Tl2Au (space group I4/mcm), r2SCAN structure by HSE06 + Boltzmann transport with a constant mean free path (remark: the same calculation in r2SCAN missed its lab check) => ordinary weak-field Hall coefficient at 295 K (negative if electron-like) (field along a) -2.54 ×10⁻¹⁰ m³/C, ordinary weak-field Hall coefficient at 295 K (negative if electron-like) (field along c) -1.24 ×10⁻¹⁰ m³/C, ordinary weak-field Hall coefficient at 295 K (negative if electron-like) (averaged over directions) -2.10 ×10⁻¹⁰ m³/C
half-Heusler MgPdSb (space group F-43m), r2SCAN structure by PBEsol + Boltzmann transport with a constant mean free path (remark: the same calculation in r2SCAN missed its lab check) => ordinary weak-field Hall coefficient at 295 K (negative if electron-like) 2.26 ×10⁻¹⁰ m³/C